First-principles data

crystal; system; method; remark; Fermi level at the +1/0 charge-state crossover, relative to the monolayer MoS2 VBM [eV]
extra hydrogen atom in an interstitial position near the boundary between SiO2 (amorphous) and MoS2 (monolayer); at a depth of 0.4 Å inside the single-layer MoS2 measured from interface 2, with 1 O bond(s) in the +1 charge state and 1 S bond(s) in the -1 charge state; HISS; "one site in one model; its depth differs with its charge; the same calculation in HSE06 missed its lab check"; 1.56